Crystal, Space group, Functional, Formation energy [eV/atom]
ordered Cd0.8Zn0.2Te, I-4, r2SCAN+rVV10, -0.52